Computed values

α-cristobalite SiO2(101) with 4.9 single silanols per nm², band of the torsion of CH3 bonded to N (mixed with the skeletal bend at Hf bonded to three N and O; skeletal bend at N bonded to two C and Hf; one mode per cell) at the reacting site after the step Al-O-H* + Hf(NMe2)4 → Al-O-Hf(NMe2)3* + HNMe2 (earlier: AlMe3 monomer binds at O-H and loses Me as CH4, then H2O replaces the grafted group's Me with OH, releasing CH4 (twice)), 1.6 nm² cell by r2SCAN+rVV10 (remark: the product may have lower forms; less sure, as it couples to atoms that were held) → relative weight of the specified vibration in the band 30 %
clean Mo(110) surface, band of the bend of NH bonded to two Mo and N (the higher in wavenumber of 2 such; one mode per cell) at the reacting site after the step N2H4 → NHNH2* + H* (N2H4 dissociates at a bond to H), cell area 1.1 nm² by r2SCAN+rVV10 (remark: the product may have lower forms) → relative weight of the specified vibration in the band 80 %
β-Si3N4(0001) functionalized with NH2 at 6.0/nm² and NH at 6.0/nm², band of the wag of NH2 bonded to Hf and Si (the 4th highest in wavenumber of 4 such; one mode per cell) at the reacting site after the step N-H* + HfBr4 → N-HfBr3* + HBr, cell area 1.5 nm² by r2SCAN+rVV10 (remark: the product may have lower forms; less sure, as it couples to atoms that were held) → relative weight of the specified vibration in the band 68 %
hydroxylated α-Al2O3(0001), with 15.3 bridging OH per nm², band of the bend of OH bonded to two Al (the 2nd highest in wavenumber of 3 such; one mode per cell) at the reacting site after the step O-H* + SiPh(OMe)3 → O-SiPh(OMe)2* + MeOH, 1.4 nm² cell by r2SCAN+rVV10 (remark: the product may have lower forms) → relative weight of the specified vibration in the band 79 %